formula	space group	case	theory	density of states within about 0.4 eV of the Fermi level [states/eV per atom]
diamond-cubic germanium	Fd$\bar{3}$m	-	PBE	0.047
HfZrMo$_2$Si$_2$	Pmc2$_1$	neutral Hf antisite on the Zr site (HfZr), 24-atom cell	PBEsol	0.456
MgAg2	C2/m	neutral Mg vacancy, 36-atom cell	AM05	0.318
TiCoSi	Pnma	-	PBE	0.758